First-principles data

cubic BaBiNaO₆Zr in F4̄3m; PBE; volume: 15 Å³/atom
rhombohedral BiIn in R3̄m; PBEsol; density: 9.461 g/cm³; mean distance to the nearest neighbour: 3.397 Å; lattice constant a: 3.454 Å; lattice constant c: 16.50 Å; shortest distance from Bi to another atom: 3.397 Å
tetragonal HfNbO₆Sr₂ in P4/mmm; PBEsol; density: 6.743 g/cm³; mean distance to the nearest neighbour: 2.190 Å; lattice constant a: 4.053 Å; lattice constant c: 8.133 Å; mean distance from the Nb site to its 6 nearest neighbours: 2.021 Å
trigonal C₂Na₂Pd in P3̄m1, +2.4% (0001) biaxial strain; WC (remark: doubtful); hole mass (harmonic mean over directions): 0.743 m_e